Simulation summary

Cl6 In1 K1 Mg1 [P-31c, no. 163]; r2SCAN+rVV10; mean Bader basin volume (K) 21.6 Å³; mean Bader basin volume (Mg) 5.5 Å³; mean Bader basin volume (In) 13.5 Å³; mean Bader basin volume (Cl) 33.4 Å³
Ba1 Na2 O7 Pu2 [I4/mmm, no. 139]; r²SCAN; hole mass (in the ab plane) 2.8 m_e; hole mass (along c) 13 m_e